Formula  Symmetry  Method  Magnetic moment [μB/atom]
Cr$_2$SnO$_5$  C2/c  r2SCAN+U+rVV10  0.00